| Formula | Space group | Case | Method | Result |
|---|---|---|---|---|
| monoclinic Pt3Si(010) surface | C2/m | 7.8 Å slab | DFT (r2SCAN) | mean nearest-neighbour distance 2.347 Å; film thickness t from the outermost nuclear positions 7.176 Å; smallest interatomic separation 2.290 Å |
| hexagonal Ni3LaSi2(10-10) surface | P63/mmc | 10.2 Å slab | DFT (r2SCAN) | mean nearest-neighbour distance 2.402 Å; film thickness t from the outermost nuclear positions 8.929 Å; smallest interatomic separation 2.166 Å |
| tetragonal Mn4WNb5(110) surface | P4/mmm | 6.5 Å slab | DFT (r2SCAN) | mean nearest-neighbour distance 2.642 Å; film thickness t from the outermost nuclear positions 4.727 Å; smallest interatomic separation 2.594 Å |
| alpha-PbO2-type titanium(IV) oxide(110) surface | - | 7.0 Å slab | hybrid DFT (HSE06) | mean nearest-neighbour distance 1.813 Å; film thickness t from the outermost nuclear positions 5.789 Å; smallest interatomic separation 1.765 Å |
| orthorhombic Ga3NAsSb(100) surface | Imm2 | 7.5 Å slab | DFT (r2SCAN) | mean nearest-neighbour distance 2.227 Å; film thickness t from the outermost nuclear positions 6.296 Å; smallest interatomic separation 1.908 Å |
| MoWGe4 | - | (110)-oriented film, around 9 angstroms thick, outermost molybdenum swapped out for titanium | DFT-PBEsol | mean nearest-neighbour distance 2.620 Å; vertical distance between the top and bottom atoms 7.213 Å; minimum distance d_min from a substitution site to any atom in the rest of the slab 2.687 Å |
| monoclinic Nb2Se(100) surface | C2/m | 6.9 Å slab | DFT (r2SCAN) | mean nearest-neighbour distance 2.686 Å; film thickness t from the outermost nuclear positions 4.908 Å; smallest interatomic separation 2.634 Å |
| tetragonal RhTi5Sb2(101) surface | I4/mcm | 6.9 Å slab | DFT (r2SCAN) | mean nearest-neighbour distance 2.591 Å; film thickness t from the outermost nuclear positions 5.771 Å; smallest interatomic separation 2.346 Å |
| hexagonal AgNi2Co3(11-20) surface | P-6m2 | 6.4 Å slab | DFT-PBEsol | mean nearest-neighbour distance 2.392 Å; film thickness t from the outermost nuclear positions 5.890 Å; smallest interatomic separation 2.322 Å |
| PdAu2Zn6 | C2/m | (100) surface, 12.5 Å film | DFT (r2SCAN) | mean nearest-neighbour distance 2.621 Å; film thickness t from the outermost nuclear positions 11.12 Å; smallest interatomic separation 2.577 Å |
| tetragonal Pt2RuSc3(110) surface | P4/mmm | 9.3 Å slab | DFT (r2SCAN) | mean nearest-neighbour distance 2.708 Å; film thickness t from the outermost nuclear positions 7.128 Å; smallest interatomic separation 2.613 Å |
| tetragonal In2Se5(100) surface | I4/m | 3.6 Å slab | DFT (r2SCAN) | mean nearest-neighbour distance 2.522 Å; film thickness t from the outermost nuclear positions 2.968 Å; smallest interatomic separation 2.480 Å |
| monoclinic HfY5P6(010) surface | C2/m | 5.9 Å slab | DFT (r2SCAN) | mean nearest-neighbour distance 2.717 Å; film thickness t from the outermost nuclear positions 3.897 Å; smallest interatomic separation 2.700 Å |
| rhombohedral rubidium hexachlorohafnate(0001) surface | R-3 | 11.6 Å slab | DFT-PBEsol | mean nearest-neighbour distance 2.666 Å; film thickness t from the outermost nuclear positions 8.639 Å; smallest interatomic separation 2.430 Å |
| TaNbNi | Fmmm | (110) surface, 4.2 Å film | DFT (r2SCAN) | mean nearest-neighbour distance 2.509 Å; film thickness t from the outermost nuclear positions 2.892 Å; smallest interatomic separation 2.458 Å |
| Pd3La3Ge | - | (010)-oriented film, ca. 9 Å thick, in the ordered crystal's own setting, outermost La sites occupied by Y | DFT-PBEsol | mean nearest-neighbour distance 2.724 Å; vertical distance between the top and bottom atoms 6.897 Å; minimum distance d_min from a substitution site to any atom in the rest of the slab 2.904 Å |